First-principles data

tetragonal V₂MoNi intermetallic (P4/mmm), pressure: 1.5 GPa; PBEsol (remark: doubtful); average Fermi velocity 2.450 10⁵ m/s
triclinic gallium vanadium selenide (GaVSe₄) (P1̄); PET-OMat-S (machine-learned potential); bulk modulus B0 49 GPa
triclinic Ag₃CuS₈Si₂Zn₂ (P1), +2% axial strain in the [010] direction; MACE-MPA-0+D3(BJ) (machine-learned potential); atomic volume 20.0 Å³/atom
tetragonal Ti₅Co₄Ag intermetallic (P4/mmm); PET-OMat-S (machine-learned potential); atomic volume 14.1 Å³/atom
orthorhombic barium gadolinium oxide (BaGd₂O₄) (Pnma); PBE+U; atomic volume 16.5 Å³/atom
rhombohedral At₃P (R3̄), in the AsAt₃ lattice; PET-MAD-S 1.6+D3(BJ) (machine-learned potential); Voigt–Reuss–Hill shear modulus 5.97 GPa; polycrystalline Young's modulus (Hill) 14.40 GPa; C11 16.60 GPa; C12 3.37 GPa; C13 4.09 GPa; C33 16.97 GPa
monoclinic titanium tantalum niobium carbide (Ti₂Ta₂Nb₂C₃) (C2/m), under biaxial strain of +0.75% in the (001) plane; r2SCAN; lattice constant a 10.99 Å; b 3.154 Å; unit cell dimension c 7.464 Å; density ρ 9.069 g/cc; average nearest-neighbor distance ⟨dNN⟩ 2.145 Å; shortest Ta nearest-neighbour distance 2.162 Å
hexagonal BiFTe (P6₃mc); LDA; formation energy -1.17 eV/atom